Task: estimate the rev-vdW-DF2 result for rhombohedral PtCoGe2Si2 (R-3m).
Answer: electronic DOS in a window of about ±0.2 eV centered on the Fermi energy 0.246 states/eV per atom

Q: What does PBEsol+D3(BJ) give for triclinic AgIn intermetallic (P-1) (remark: doubtful: it relaxed to a cell whose proportions differ from the given one's by over 8%)?
A: The electronic DOS in a window of about ±0.2 eV centered on the Fermi energy is 0.260 states/eV per atom and the average Fermi velocity is 9.284 10⁵ m/s.

Task: estimate the MS-B86bl result for ScLu3Zr2 (P-62m).
Answer: electronic DOS in a window of about ±0.2 eV centered on the Fermi energy 1.408 states/eV per atom

Q: What does r2SCAN+SOC give for trigonal Sc2Pt3Zn intermetallic (P-3m1)?
A: The electronic DOS in a window of about ±0.2 eV centered on the Fermi energy is 0.505 states/eV per atom.

Task: estimate the LDA result for NiRhAl2 (Fm-3m).
Answer: electronic DOS in a window of about ±0.2 eV centered on the Fermi energy 0.587 states/eV per atom and average Fermi velocity 5.079 10⁵ m/s

Task: estimate the PBEsol result for tetragonal Zr2TiRh intermetallic (P4/mmm).
Answer: electronic DOS in a window of about ±0.2 eV centered on the Fermi energy 1.317 states/eV per atom, average Fermi velocity 2.592 10⁵ m/s, arithmetic mean of the Voigt and Reuss shear moduli 45.32 GPa, Hill Young's modulus E_H 122.3 GPa, elastic constant C11 186.0 GPa and elastic constant C12 120.1 GPa

Task: estimate the HSE06 result for hexagonal WNi3 intermetallic (P63/mmc).
Answer: electronic DOS in a window of about ±0.2 eV centered on the Fermi energy 0.607 states/eV per atom

Q: What does HSE06 give for cubic CaLiScIn intermetallic (F-43m)?
A: The electronic DOS in a window of about ±0.2 eV centered on the Fermi energy is 0.537 states/eV per atom, the average Fermi velocity is 4.130 10⁵ m/s, the arithmetic mean of the Voigt and Reuss shear moduli is 30.19 GPa, the Hill Young's modulus E_H is 73.21 GPa, the elastic constant C11 is 67.82 GPa and the elastic constant C12 is 29.70 GPa.

Q: What does HSE06 give for TiAl2 (P21/m) (on the lattice of NiAl2)?
A: The electronic DOS in a window of about ±0.2 eV centered on the Fermi energy is 0.551 states/eV per atom.

Q: What does HISS give for MnGa (P213)?
A: The electronic DOS in a window of about ±0.2 eV centered on the Fermi energy is 0.424 states/eV per atom, the spin polarization near the Fermi level is -42.90 % and the maximum local spin moment is 4.352 Bohr magnetons.

Task: estimate the r2SCAN result for hexagonal VNiC (vanadium nickel carbide) (P-62m) (on the lattice of TiNiC).
Answer: electronic DOS in a window of about ±0.2 eV centered on the Fermi energy 0.577 states/eV per atom, spin polarization near the Fermi level 40.64 % and maximum local spin moment 0.572 Bohr magnetons

Q: What does LDA+SOC give for NbTi3C4 (Cmmm)?
A: The electronic DOS in a window of about ±0.2 eV centered on the Fermi energy is 0.263 states/eV per atom.

Task: estimate the rSCAN result for Mg2RuIn (P63/mmc).
Answer: electronic DOS in a window of about ±0.2 eV centered on the Fermi energy 0.519 states/eV per atom

Q: What does rVV10 give for Mo2SeTe3 (Pm) (+3% uniaxial strain along [100], other dimensions held)?
A: The electronic DOS in a window of about ±0.2 eV centered on the Fermi energy is 0.408 states/eV per atom, the total energy per atom referenced to zero strain is 9.507 meV per atom and the σ (uniaxial, tension positive) is 3.694 GPa.

Q: What does HSE06 give for ZrTaMo2 (Fm-3m) (on the lattice of ZrTaNb2)?
A: The electronic DOS in a window of about ±0.2 eV centered on the Fermi energy is 1.166 states/eV per atom and the average Fermi velocity is 5.290 10⁵ m/s.

Q: What does optB88-vdW give for rhombohedral NbTaCN (R3m)?
A: The electronic DOS in a window of about ±0.2 eV centered on the Fermi energy is 0.288 states/eV per atom and the average Fermi velocity is 7.661 10⁵ m/s.